Simulation summary

[the study of doping limits (r2SCAN+rVV10, against HSE06's band edges)] trigonal In2HfTe4 (indium hafnium telluride) (P-3m1, No. 164): p-type doping limit relative to the valence band maximum = -0.73 eV, n-type doping limit below the CBM = -1.28 eV